Computed values

orthorhombic GaPd2Sc2 [Immm] by r2SCAN meta-GGA -> mean Bader charge (Sc) 1.58 e, mean Bader charge (Pd) -1.41 e, mean Bader charge (Ga) -0.34 e
hexagonal Ag2Sr [P6/mmm] by r2SCAN meta-GGA -> energy of formation -0.3 eV/atom
orthorhombic Au3Ag2Pd3 [Immm] by r2SCAN meta-GGA -> reflectance (450 nm) 52 %, reflectance (550 nm) 56 %, reflectance (633 nm) 60 %, reflectance (650 nm) 61 %
monoclinic SnK2S4 [C2/m] by r²SCAN+rVV10 -> electrons per atom (filled shells, K 3p) 6.0, band centre from the valence band top (filled shells, K 3p) -13.37 eV, electrons per atom (filled shells, Sn 5s) 1.2, band centre from the valence band top (filled shells, Sn 5s) -8.50 eV, electrons per atom (filled shells, Sn 5p) 2.0, electrons per atom (filled shells, S 3p) 4.7
rhombohedral Zn2Au4CuMg [R-3m] by r2SCAN meta-GGA -> states at the Fermi level per eV per atom of its element (Cu 3d) 0.11, states at the Fermi level per eV per atom of its element (Au 5d) 0.057, states at the Fermi level per eV per atom of its element (Zn 3d) 0.005
monoclinic In2P2O7 [P2_1/c] by r2SCAN meta-GGA -> electrons per atom (filled shells, In 5s) 1.2, band centre from the valence band top (filled shells, In 5s) -2.06 eV, electrons per atom (filled shells, In 5p) 0.6, band centre from the valence band top (filled shells, In 5p) -4.86 eV, electrons per atom (filled shells, P 3p) 1.1, band centre from the valence band top (filled shells, P 3p) -6.09 eV
Ti4Rh3Zn [P4/mmm] by r2SCAN meta-GGA -> absorption of a small sphere in water (400 to 700 nm) 12 μm²/μm³, absorption of a small sphere in water (700 to 1350 nm) 5.1 μm²/μm³
rhombohedral RuGd7I12 [R-3] by r²SCAN+rVV10 -> energy above hull 0.0 meV/atom, cohesive energy 4.13 eV/atom, density 6.13 g/cm³, formation energy with spin-orbit coupling -1.404 eV/atom
Y4Ge3Si [Pmm2] by r2SCAN meta-GGA -> electrons per atom (filled shells, Y 4d) 2.2, band centre from the Fermi level (filled shells, Y 4d) -2.14 eV, electrons per atom (filled shells, Ge 4s) 1.3, band centre from the Fermi level (filled shells, Ge 4s) -8.89 eV, electrons per atom (filled shells, Ge 4p) 2.9, band centre from the Fermi level (filled shells, Ge 4p) -2.87 eV
monoclinic CrP3O9 [C2/c] by r²SCAN+U -> electron density of states mass 13 m_e, effective density of conduction states at 300 K 1.1e+21 per cm³, distance to the next conduction band of its spin 0.00 eV, hole mass 17 m_e, hole density of states mass 8.0 m_e, effective density of valence states at 300 K 5.7e+20 per cm³
Tl3Bi3PaTe8 [R-3m] by r²SCAN+rVV10 -> net moment 0.0 μB/atom
Rh3In2Sn2 [R-3m] by r2SCAN meta-GGA -> electrons per atom (filled shells, Sn 5s) 1.3, band centre from the Fermi level (filled shells, Sn 5s) -8.58 eV, electrons per atom (filled shells, Sn 5p) 2.5, band centre from the Fermi level (filled shells, Sn 5p) -4.36 eV